Hf2ZrTaSi2 (Fmm2), (110) facet, film 6.7 angstroms in thickness by HSE06 hybrid DFT -> density of states within about 0.2 eV of the Fermi level 0.547 states/eV per atom